First-principles data

isolated slab with 10 metal-atom layers built from bulk P21/c HfO₂ in the (111) orientation, bare by r2SCAN+rVV10 (remark: not checked against measurements) -> average Bader charge on the cations of cation plane 1, counting inwards from the surface (mean of the two sides) 2.62 e, average Bader charge on the cations of cation plane 2, counting inwards from the surface (mean of the two sides) 2.65 e, average Bader charge on the cations of cation plane 3, counting inwards from the surface (mean of the two sides) 2.65 e, average Bader charge on the cations of cation plane 4, counting inwards from the surface (mean of the two sides) 2.65 e, average Bader charge on the cations of cation plane 5, counting inwards from the surface (mean of the two sides) 2.65 e
substrate-free TiO₂ film (tetragonal rutile, P42/mnm) with (100) orientation and 5 layers of cations, bare by r2SCAN+rVV10 (remark: not checked against measurements) -> average Bader charge on the cations of cation plane 1, counting inwards from the surface (mean of the two sides) 2.28 e, average Bader charge on the cations of cation plane 2, counting inwards from the surface (mean of the two sides) 2.36 e, average Bader charge on the cations of cation plane 3, counting inwards from the surface (mean of the two sides) 2.36 e
free-standing (111) slab of polar orthorhombic (Pca21) Hf₀.₅Zr₀.₅O₂ with 5 cation layers, polar axis c, Hf and Zr in alternate planes, with 1 × (3 O replaced by 2 N) on each face per 45 Å² cell by r2SCAN+rVV10 (remark: not checked against measurements) -> average Bader charge per cation in cation layer 1 from the P+ surface 2.58 e, average Bader charge per cation in cation layer 2 from the P+ surface 2.61 e, average Bader charge per cation in cation layer 3 from the P+ surface 2.67 e, average Bader charge per cation in cation layer 4 from the P+ surface 2.63 e, average Bader charge per cation in cation layer 5 from the P+ surface 2.58 e
a free-standing (100) film of 8 cation layers cut from tetragonal (P42/nmc) ZrO2, indexed on a 3.6 × 3.6 × 5.2 Å cell, at +1.5% biaxial strain, bare by r2SCAN+rVV10 (remark: not checked against measurements; it may have no barrier to the lower form; only metastable) -> average Bader charge on the cations of cation plane 1, counting inwards from the surface (mean of the two sides) 2.60 e, average Bader charge on the cations of cation plane 2, counting inwards from the surface (mean of the two sides) 2.66 e, average Bader charge on the cations of cation plane 3, counting inwards from the surface (mean of the two sides) 2.69 e, average Bader charge on the cations of cation plane 4, counting inwards from the surface (mean of the two sides) 2.68 e
free-standing α-Al₂O₃(0001) slab (corundum, R-3c) with 4 cation layers, indexed on a 4.8 × 4.8 × 13.0 Å cell, bare by r2SCAN+rVV10 (remark: not checked against measurements) -> average Bader charge on the cations of cation plane 1, counting inwards from the surface (mean of the two sides) 2.48 e, average Bader charge on the cations of cation plane 2, counting inwards from the surface (mean of the two sides) 2.52 e
isolated MgO(110) slab of 10 cation planes built from the B1 (Fm-3m) phase, 2×2 cell, with 5 HF taken up on each face per 50 Å² cell by r2SCAN+rVV10 (remark: not checked against measurements) -> average Bader charge on the cations of cation plane 1, counting inwards from the surface (mean of the two sides) 1.69 e, average Bader charge on the cations of cation plane 2, counting inwards from the surface (mean of the two sides) 1.67 e, average Bader charge on the cations of cation plane 3, counting inwards from the surface (mean of the two sides) 1.67 e, average Bader charge on the cations of cation plane 4, counting inwards from the surface (mean of the two sides) 1.67 e, average Bader charge on the cations of cation plane 5, counting inwards from the surface (mean of the two sides) 1.67 e
a free-standing (100) film of 10 cation layers cut from rutile (P42/mnm) GeO2, bare by r2SCAN+rVV10 (remark: not checked against measurements) -> average Bader charge on the cations of cation plane 1, counting inwards from the surface (mean of the two sides) 2.45 e, average Bader charge on the cations of cation plane 2, counting inwards from the surface (mean of the two sides) 2.58 e, average Bader charge on the cations of cation plane 3, counting inwards from the surface (mean of the two sides) 2.59 e, average Bader charge on the cations of cation plane 4, counting inwards from the surface (mean of the two sides) 2.59 e, average Bader charge on the cations of cation plane 5, counting inwards from the surface (mean of the two sides) 2.59 e
isolated GaN(100) slab of 5 cation planes built from the B1 (Fm-3m) phase, bare by r2SCAN+rVV10 (remark: not checked against measurements) -> average Bader charge on the cations of cation plane 1, counting inwards from the surface (mean of the two sides) 1.67 e, average Bader charge on the cations of cation plane 2, counting inwards from the surface (mean of the two sides) 1.71 e, average Bader charge on the cations of cation plane 3, counting inwards from the surface (mean of the two sides) 1.74 e